Computed values

When NiNb$_{3}$C (space group Cmcm, orthorhombic) is calculated with r2SCAN, the calculated bandgap energy is 0.00 eV.